Calculated properties

* ZrO₂ in the monoclinic P21/c phase, Ta substituting on 6.25% of cation sites and N on 3.12% of anion sites, no applied stress, one SQS realization with cell contents Zr₃₀Ta₂O₆₂N₂: LDA (remark: not checked against measurements) ΔE relative to the polar Pca2_1 phase -46.7 meV per formula unit
* AlSb, substitutional iron impurity at the aluminum site, charge q = 0, 2S = 5, n_def = 1×10²⁰ cm⁻³, T = 300 K, BTE-RTA: PBEsol (partly with r2SCAN force constants) + T-matrix and Boltzmann transport (remark: the same calculation in r2SCAN missed its lab check; leaves out scattering by the defect's spin or reorientation) cut-off frequency below which phonon modes account for 50% of the lattice heat conduction 1.1 THz, Λph at 50% cumulative κph 480 nm
* bilayer of BiTeBr (Te-Bi-Br from the bottom) midway between AbC AbC and AbC BcA stacking, bottom-up stacking notation, uppercase anions: HSE06-D3(BJ) on r2SCAN+rVV10 geometries (remark: not checked against measurements) ΔV (top vacuum − bottom vacuum) -1713.6 mV
* 4H-SiC (space group P6₃mc), phosphorus–nitrogen complex (P_{Si}–Nᵢ), 4H polytype, charge +1, C1 symmetry, local vibrational mode: the highest of 4, mainly a stretch of C-N: RPBE at r2SCAN's lattice harmonic frequency ω 1348 cm-1
* gas-phase reaction of SiH₂(CH₃)(N(CH₃)₂) with H₂ giving SiH₃N(CH₃)₂ and CH₄: transition-state theory with Eckart tunneling on r2SCAN-D4//ωB97X-D3(BJ) (remark: the same calculation in ωB97M-V missed its lab check on rates) log10 of the high-pressure-limit rate constant (cm³ molecule⁻¹ s⁻¹) at 100 °C -47.2, log10 of the high-pressure-limit rate constant (cm³ molecule⁻¹ s⁻¹) at 200 °C -40.1, log10 of the high-pressure-limit rate constant (cm³ molecule⁻¹ s⁻¹) at 300 °C -35.3, log10 of the high-pressure-limit rate constant (cm³ molecule⁻¹ s⁻¹) at 400 °C -31.9
* reaction Al(N(CH3)2)2(Cp)* → Al(N(CH3)2)2* + (Cp)* on Al/Cu-terminated η2-CuAl(001) (axes b < c < a): RPBE//rev-vdW-DF2 (remark: this method puts whole depositions too far uphill; an adsorbate's ring lies on the surface, and has nearly left its metal) reaction energy with each species adsorbed separately -0.59 eV
* the gas-phase ligand exchange Nb((CH3)3CN)(N(CH3)2)3 + BCl3 → Nb((CH3)3CN)(N(CH3)2)2Cl + BCl2N(CH3)2: ωB97M-V//ωB97X-D3(BJ) (remark: not checked against measurements) relative enthalpy ΔH of the singlet TS in step 2 of 2 at 298 K (separated reactants as zero) -151.7 kJ/mol
* Ge (space group Fd3̄m), ordered alloy with Zn substituting for 1 of 16 Ge atoms, F4̄3m Ge₁₅Zn cell, zero net charge, [111] tensile loading, transverse and shear stresses relaxed: RPBE true axial stress σt under 1% tensile strain 0.83 GPa, true axial stress σt under 2.5% tensile strain 2.21 GPa, true axial stress σt under 5% tensile strain 4.04 GPa, true axial stress σt under 7.5% tensile strain 6.06 GPa, true axial stress σt under 10% tensile strain 7.54 GPa, true axial stress σt under 12.5% tensile strain 8.92 GPa
* Tl-doped 3C-SiC (F-43m) with 6.25% of the Si sites substituted (3.0×10²¹ cm⁻³), neutral dopants in a periodic supercell, undoped r2SCAN lattice parameters, without SOC: LAK on r2SCAN geometries (remark: not checked against measurements; its carriers are neither clearly free nor bound; the valence band edge is ill-defined) computed centre of gravity of the majority-spin impurity band in the band gap above the top of the valence band 0.11 eV, computed lowest energy of the dopant-induced majority-spin band in the gap, referenced to the top of the valence band -0.14 eV, computed energy above Ev of the top of the majority-spin impurity band in the band gap 0.36 eV, electron occupancy of the in-gap impurity band in the majority-spin channel 81 %, Tl character of the majority-spin in-gap impurity band 16 %, contribution of the atoms neighboring Tl to the majority-spin in-gap impurity band 37 %
* carbon interstitial near the interface of nitrided SiO₂ on polar 4H-SiC surfaces, 1.2 Å into the amorphous SiO2 from interface 1, the Si face, (0001), of 4H-SiC against nitrided SiO2, bonded to 1 C + 1 H at charge +2, bonded to 1 C + 1 H + 2 Si at charge -2: HSE06 (remark: one site in one model; the defect moves or rebonds away from this site) total spin magnetic moment (q = +1) 1 μB, minimum bond length at the C atom (C–H bond), charge state +1 1.088 Å, intrinsic atomic orbital (IAO) partial charge of C in charge state +1 -0.41 e, largest atomic Hirshfeld spin population, on C, charge state +1 0.65 μB
* first intermediate in the aqueous cleavage of the Si-H bond of SiF3-H by HF2⁻ with NH4⁺, 3 further explicit waters, etchant at 1 mol/L, its parts already together, associative path; at this point: adduct: B3LYP-D4/C-PCM Si–H_LG distance (LG: leaving group) 1.472 Å, internuclear separation R(Si–O) of the new bond 1.723 Å, ∠(new bond, bond to LG) 126 deg
* thermal ALD of ZrSi2 on Si-terminated ZrSi2(021) (axes c < a < b) from Zr(CH3O)(MeCp)2(CH3), then SiCl4, then H2, doses: 10 Pa for 2 s then 100 Pa for 10 s then 100 Pa for 10 s, with 5 s purges: a mean-field microkinetic model on optB88-vdW//rev-vdW-DF2 (worse than guessing on published processes) (remark: this model missed its lab check; the model has no sink for the precursor's carbon, so any that stays limits growth; some by-products' volatility is assumed; no growth of ZrSi2, with solid SiC favoured; that may be false, as this functional puts deposition too far uphill) net per-cycle Si growth at 100 °C 0.0082 atoms/nm², net per-cycle Zr growth at 100 °C 0.00 atoms/nm²
* complex of In(CH₃)₂F with SiF₃CH₃ formed when In(CH₃)₃ and SiF₄ exchange ligands in the gas phase, total electron spin 0: ωB97X-D3(BJ) d(Si–C) for the bond formed by the reaction 1.85 Å, Mayer bond order of the new Si–C bond made by the reaction 1.15
* homogeneous gas-phase protolytic reaction between Ti(CH₃)Cl₃ and N₂H₄ producing Ti(NH₂NH)Cl₃ and CH₄: ωB97X-D3(BJ) reaction entropy ΔSr (298 K, 1 bar) -26.4 J/(mol K), vibrational zero-point term in ΔrH -0.4 kJ/mol
* H-saturated Si(100)-2×1 (two H per dimer, one on each Si), band of the antisymmetric C-H stretch of CH3 bonded to O (6 modes per cell) at the reacting site after the step Si-H* + Hf(OMe)4 → Si-Hf(OMe)3* + MeOH, in-plane cell area of 1.2 nm²: PBEsol (remark: the product may have lower forms) harmonic band position averaged over modes with intensities as weights 2982 cm-1
* β-Si₃N₄(0001) termination carrying 6.0 NH₂ + 6.0 NH per nm², N atom (in C8H20N3W; bonded to 2 H and W) of the adsorbed product of the step N-W(NtBu)2(NMe2)* + NH3 → N-W(NtBu)2(NH2)* + HNMe2 (earlier: W(NtBu)2(NMe2)2 binds at N-H and loses NMe2 as HNMe2), coverage 0.67 × 10¹⁴ cm⁻²: r2SCAN ΔSCF on r2SCAN+rVV10 geometries (remark: not checked against measurements; the product may have lower forms) XPS chemical shift of N 1s vs. N bonded to 3 H in NH₃(g) -2.94 eV, initial-state contribution to the N 1s core-level shift relative to N bonded to 3 H in gas-phase NH₃ -0.12 eV, screening contribution to the N 1s binding energy shift with respect to N bound to 3 H atoms in gaseous NH₃ -2.82 eV
* Q³ α-cristobalite SiO₂(101) surface (4.9 SiOH nm⁻²), band of the rock of CH3 bonded to Si (mixed with the antisymmetric Si-C stretch of CH3 bonded to Si; the 2nd highest in wavenumber of 3 such; 2 modes per cell) at the reacting site before the step O-SiMe3* + GaMe3 → O-GaMe2* + SiMe4 (earlier: SiMe3(NMe2) binds at O-H and loses NMe2 as HNMe2), in-plane cell area of 1.6 nm²: r2SCAN+rVV10 (remark: such values missed their lab check in r2SCAN+rVV10) harmonic band position averaged over modes with intensities as weights 763 cm-1, harmonic band position after H → D exchange 621 cm-1
* bimolecular gas-phase addition step CH₃OH + CrO₂Cl₂ → Cr(OHCH₂O)(OH)Cl₂: CCSD(T)//ωB97X-D3(BJ) (remark: not checked against measurements) heat of reaction ΔH at 298 K -163.6 kJ/mol
* gas-phase reaction TiBr(OMe)3 → Ti(OMe)3 + Br: a collision-limit estimate on ωB97M-V//PBE0-D3(BJ) (remark: not checked against measurements; unsure, as CCSD(T) disagrees) upper bound on log10(k∞/s⁻¹) at 200 °C -18.8, upper bound on log10(k∞/s⁻¹) at 300 °C -12.4, upper bound on log10(k∞/s⁻¹) at 400 °C -8.0
* gaseous Si(OMe)2, name: dimethoxosilicon: G0W0@ωB97X-D3(BJ)//ωB97X-D3(BJ) vertical ionization energy from occupied level 1 (counted from the HOMO, degenerate levels as one) 9.3 eV, vertical ionization energy from occupied level 2 (counted from the HOMO, degenerate levels as one) 11.0 eV, vertical ionization energy from occupied level 3 (counted from the HOMO, degenerate levels as one) 11.7 eV, vertical ionization energy from occupied level 4 (counted from the HOMO, degenerate levels as one) 12.0 eV, vertical ionization energy from occupied level 5 (counted from the HOMO, degenerate levels as one) 12.5 eV, vertical ionization energy from occupied level 6 (counted from the HOMO, degenerate levels as one) 15.1 eV
* S-modified Cu(111) (4.6 S nm⁻² added to the bare surface), recoil ejection of S from the surface, primary knock-on atom S in the topmost position, 3 S–Cu bonds to the slab, directed along the normal toward vacuum, 0.66 nm² cell, 0 K: r2SCAN molecular dynamics (remark: this method missed its lab check on differences between elements' cohesive energies; may be off, as the trajectory didn't conserve energy well; from the kinematics of one elastic head-on hit from behind, so not a sputtering threshold) lowest helium-ion bombardment energy capable of producing the threshold recoil 12.2 eV, lowest neon-ion bombardment energy capable of producing the threshold recoil 5.07 eV, lowest argon-ion bombardment energy capable of producing the threshold recoil 4.87 eV, lowest krypton-ion bombardment energy capable of producing the threshold recoil 6.01 eV, lowest xenon-ion bombardment energy capable of producing the threshold recoil 7.62 eV, electron energy at which the maximum energy transfer T_max equals the threshold recoil energy 66.0 keV
* Hf adatom on W(100): transition-state theory on r2SCAN+rVV10 (remark: this method missed its lab check on barriers; the slab's magnetism may be an artefact) adatom hop rate per path along the second-easiest diffusion direction at 25 °C 4.4e-19 s⁻¹, adatom hop rate per path along the second-easiest diffusion direction at 100 °C 7e-13 s⁻¹, adatom hop rate per path along the second-easiest diffusion direction at 250 °C 8.3e-06 s⁻¹, adatom hop rate per path along the second-easiest diffusion direction at 400 °C 0.069 s⁻¹
* clean (1̄11)-oriented monoclinic HfO₂ surface, surface Hf atom (bonded to 5 O, and to F of the adsorbate; 1.0 Å below the adsorbate-free surface's top heavy atom) beside the adsorbed product of the step WF5* → WF4* + F* (earlier: WF6 dissociates at its bond to F), coverage 0.76 × 10¹⁴ cm⁻²: PBEsol ΔSCF on r2SCAN+rVV10 geometries (remark: its lab check passed, but had no case like this; its calibration, in a metal, may not carry over; the product may have lower forms; less sure for a transition metal in a compound) Hf 4f7/2 core ionization energy (relative to the vacuum level of the surface with no adsorbate, calibrated using one experimental peak) 21.68 eV
* amorphous multicomponent oxide with In, Ga and Zn cations in a mole ratio of 2:1:3, H atom (of a hydroxyl; nearest O at 0.972 and 2.18 Å; its O has Zn at 2.07 Å (which has 4 O), In at 2.18 Å (6 O), In at 2.38 Å (5 O)) at interstitial H (charge -1; as a hydroxyl; nearest metals Zn at 2.5 Å, In at 2.5 Å, Zn at 2.5 Å, Zn at 2.6 Å and In at 2.7 Å): LAK on r2SCAN geometries (remark: such values missed their lab check, which had only other elements; a learned potential made the glass; it may ionize in a larger cell; metals trap two of the electrons, and in HSE06 such forms are almost never as stable as charge +1) ²H NMR quadrupolar coupling parameter C_Q 0.277 MHz, EFG asymmetry parameter η 0.02
* amorphous SiOₓ with x = 1.75 (modelled as Si40O70), reaction Si-O + HBr → Si-Br + H-O of one molecule with one Si-O bond, at the bond with the lowest transition state found: r2SCAN+rVV10 (remark: barely checked against measurements; the glass is a bond-switching model; probably about 0.2 eV too low, to judge by coupled cluster on molecules) energy barrier relative to the most stable pre-reaction complex at the bond 0.48 eV
* the reaction Ru(C6H6)(tmm)* → Ru(CH2C(CH)CH2)(C6H6)* + H* on Ru(0001) precovered with 10.1 O per nm², 1.59 nm² cell, tmm: trimethylenemethane: harmonic transition-state theory on RPBE//rev-vdW-DF2 (remark: any barrier to entering the layer is left out; may be too fast, as any rise to the separated fragments isn't counted) log10 of the unblocked reaction probability per gas-surface encounter at 300 °C (no blocking by the layer) -19.5
* C on O's site with added F near the interface of amorphous SiO2 on amorphous InGaZnO4 (model 2), 1.9 Å into the amorphous InGaZnO4 from interface 1: TASK (remark: one site in one model; one charge is only metastable; the glass itself may hold the carrier; includes a wider rearrangement of the stack; an unsure charge correction; its depth differs with its charge; the same calculation in HSE06 missed its lab check) (+5/+3) charge transition level above the VBM of amorphous InGaZnO₄ 2.93 eV
* amorphous multicomponent oxide with In, Ga and Zn cations in a mole ratio of 1:1:4, O atom (bonded to 1 In, 1 Ga and 1 Zn; 3.34 Å from the defect) at an O vacancy with one H 3.0 Å away (charge -1; as H on metal; the missing O was bonded to 1 In and 2 Zn; the metals nearest to the vacant site are In at 1.5 Å, Zn at 1.7 Å, Zn at 2.6 Å, Ga at 3.1 Å and Zn at 3.1 Å): LAK on r2SCAN geometries (remark: such values missed their lab check; a learned potential made the glass; metals trap two of the electrons, and in HSE06 such forms are almost never as stable as charge +1) C_Q (e²qQ/h) of ¹⁷O 4.40 MHz
* Ni at the coincidence interface of Mo(110) with Si-terminated 3C-SiC(111), substituting on the most open Mo site, one solute atom per 0.84 nm², matched at 6:5 surface cells, rotated by 19.5°, SiC strained by 2.3% and 0.2%: r2SCAN (remark: not checked against measurements; an idealized interface, with no sites tried inside the SiC) segregation energy from substitutional solution in bulk molybdenum (negative when the solute is bound) -0.54 eV
* amorphous In-Ga oxide (In:Ga = 1:2), O atom (neighbours Ga at 1.86 Å (which has 5 O), Ga at 1.93 Å (5 O), In at 2.44 Å (6 O); 2.87 Å from the defect) at an O vacancy (charge +2; the missing O was bonded to 1 In and 2 Ga; nearest metals Ga at 2.1 Å, Ga at 2.4 Å, Ga at 2.8 Å, In at 3.2 Å and Ga at 3.4 Å), 1 eV broadening, energy scale calibrated to ZnO's measured peak: r2SCAN with half a core hole (remark: not checked against measurements; a learned potential made the glass; includes a lasting rearrangement of the glass) X-ray absorption cross-section σ at O K-edge peak 1 of 4 0.82 Mb, O K-edge absorption cross section at the 2nd of 4 peaks 1.01 Mb, O K-edge absorption cross section at the 3rd of 4 peaks 0.91 Mb, photoabsorption cross-section σ at O K-edge peak 4 of 4 0.49 Mb
* *BH₃ → *BH₂ + *H on (CH₃)₃CN*-precovered Mo(321), 3.0 (CH₃)₃CN* nm⁻², in-plane cell area 1.67 nm²: harmonic transition-state theory on rev-vdW-DF2 (remark: this method missed its lab check on clean surfaces' barriers; the layer has a lower arrangement that the search missed; counts from the reactant's rearranged layer; the search may have missed a lower arrangement of the layer; any barrier to entering the layer is left out) log10 of the unblocked reaction probability per gas-surface encounter at 300 °C (no blocking by the layer) 0.0
* interface model of orthorhombic Hf₀.₅Zr₀.₅O₂(100) on a-SiO₂, Zr atom (bonded to 6 O at 2.03 to 2.29 Å and 1 H at 2.15 Å; bonded to the added H; 1.1 Å into the orthorhombic Hf0.5Zr0.5O2 from the interface) at interstitial H (charge -1; 0.4 Å into the amorphous SiO2 from the interface) in a stack: r2SCAN ΔSCF on HSE06 geometries (remark: atoms' shifts narrowly missed their lab check; one small model of the interface; the alloy is an ordered stand-in) Zr 3d CLS referenced to the mean line inside the orthorhombic Hf₀.₅Zr₀.₅O₂ without the defect -0.24 eV